DFT results

PBEsol run on Zr-Pt-Pd compound ZrPtPd2 (No. 123), neutral Vac_{Pt}, supercell size: 32 atoms (remark: doubtful: the average over energy may be far from the value at the Fermi level itself, and can even change the other way) finished: N(E) within ~0.4 eV of EF = 0.472 states/eV per atom
r2SCAN run on Sr-Pd-Zn compound Sr6PdZn (No. 163), Ag_{Pd}, 1/4 substitution finished: lattice parameter a = 7.649 Å, lattice constant c = 14.57 Å, ⟨dNN⟩ (dopant site, 6-fold coordination) = 3.167 Å, relative change in volume per atom = 1.042 %
WC run on Ca-Sc-Bi compound CaScBi2 (No. 166) (remark: doubtful: it includes the strain energy of another functional's geometry) finished: E_form = -0.73 eV atom⁻¹
rSCAN run on cubic magnesium silicide (311) surface, 22.9 Å thin film finished: ionisation energy = 3.90 eV
SOGGA run on Mg-Zn-Al compound Mg5Zn4Al4 (No. 87), (101) surface, 7.6 Å thin film (remark: doubtful) finished: N(E) within ~0.2 eV of EF = 0.419 states/eV per atom
LDA run on Ca5Ge3O11 (No. 2), P_{O} (site 4 of 11), 1/22 substitution finished: total spin moment per cell = 1 μ_B, max. atomic spin moment ms = 0.813 μ_B
PET-OMat-S (machine-learned potential) run on Mg-Sc-Pt compound Mg2Sc2Pt3 (No. 166), neutral Sc_{Pt} (14-fold site), 49-atom supercell, referenced to the pure elements finished: formation enthalpy = 1.90 eV
r²SCAN+SOC run on Hf-Zr-Rh compound HfZr2Rh3 (No. 71), (010) surface, 8.7 Å thin film (remark: doubtful: it includes the strain energy of another functional's geometry) finished: surface energy γ = 2.14 J/m^2